Compound; Space group; Functional; Remark; GeSi2O6–GeHf2O6 mixing energy (C222 endmembers as reference) [meV per atom]
GeHfSiO6; P2, no. 3; MACE-MPA-0 (machine-learned potential); doubtful: the cell and its end members may not have kept one structure; -0.246